[ωB97M-V//ωB97X-D3(BJ)] gas-phase dissociation Cr(CO)4(NCMe)⁻ (rearranged) → Cr(CO)4⁻ + MeCN, NCMe: acetonitrile (remark: not checked against measurements; the ion may have a lower form): energy of dissociation at 0 K = 0.90 eV
[ωB97M-V//ωB97X-D3(BJ)] gas-phase dissociation SbH(NEtMe)2⁺ → Sb(NEtMe)2⁺ + H (remark: not checked against measurements): energy of dissociation at 0 K = 1.54 eV